Simulation summary

We ran AM05 on Sr2Ru3O8(1 1 0) surface (C2/m, no. 12) (5.4 Å thick film) (remark: doubtful: it includes the strain energy of another functional's geometry) and found that its surface energy is 0.81 J/m².

We ran r2SCAN+rVV10 on a two-dimensional crystal of TiCr3Te8 (R-3m, no. 166) (1 monolayer) and found that its cleavage energy is 0.32 J/m².